Calculated properties

With DFT (r2SCAN), we obtain for ordered Zr₁.₅Ti₀.₅CN in R3̄m a net magnetic moment μ of 0.00 μ_B/atom. Calculations on KNbSe₂ in P6₃/mmc with r²SCAN+rVV10 yield a net magnetic moment μ of 0.00 μ_B/atom. Calculations on VMo₇Ge₄Si₁₂ in P4/mmm with DFT (r2SCAN) yield a net magnetic moment μ of 0.00 μ_B/atom. With DFT (r2SCAN), we obtain for Ga₅Al₃GeO₁₄ in P1 a net magnetic moment μ of 0.00 μ_B/atom. With DFT (r2SCAN), we obtain for W₁₆Mo₁₅Ga in Immm a net magnetic moment μ of 0.00 μ_B/atom. With hybrid DFT (HSE06), we obtain for Mg₃HfSn₄I₁₈ in P3 a net magnetic moment μ of 0.00 μ_B/atom. With DFT (r2SCAN), we obtain for CsCo₃O₆ in Cmcm a net magnetic moment μ of 0.00 μ_B/atom. Calculations on ordered Zn₂PBr₀.₅Cl₀.₅ in I4̄2m with r²SCAN+rVV10 yield a net magnetic moment μ of 0.00 μ_B/atom. Calculations on La₂CuO₄ in Cmce with r²SCAN+U+rVV10 yield a net magnetic moment μ of 0.00 μ_B/atom. With r²SCAN+rVV10, we obtain for ordered Cs₀.₅K₀.₅Si in I4₁/acd a net magnetic moment μ of 0.00 μ_B/atom. Calculations on MgTi6TaN8 in Fm-3m with revTPSS yield a net magnetic moment μ of 0.00 μ_B/atom. With DFT (PBEsol), we obtain for CsSc16Te20 in P-6m2 a net magnetic moment μ of 0.00 μ_B/atom.